Calculations on HfZrS3Se (P3m1, trigonal) (+2% uniaxial strain parallel to [0001]) with GW (G0W0@PBE) yield a theoretical band gap of 1.06 eV.
Calculations on TlIn (Fd-3m) with DFT-PBE yield a theoretical band gap of 0.00 eV. In experiments on TlIn (phase not stated), the band gap is 0 eV (a metal, no gap).
With revTPSS, we obtain for SnGe2Si5 (P3m1, trigonal) (ε_biax = +0.8% in the (0001) plane) a theoretical band gap of 0.00 eV.
With DFT-PBE, we obtain for HfNb3Si4 (Pm, monoclinic) a theoretical band gap of 0.00 eV.
With HSEsol, we obtain for an ultrathin sheet of CrTaSe4 (+1.6% uniaxial strain along the shortest lattice vector) a theoretical band gap of 0.00 eV.
Calculations on aluminium chloride (C2/m, monoclinic) (+2% (001) biaxial strain, out-of-plane dimension fixed) with DFT-HSE06 yield a theoretical band gap of 6.59 eV.
Calculations on MgLa2SiO6 (P4/mmm, tetragonal) with DFT-r2SCAN yield a theoretical band gap of 3.67 eV.
With DFT-PBE, we obtain for V6GaSn (Pm-3, cubic) (alternating spin-up and spin-down (111) planes) a theoretical band gap of 0.00 eV.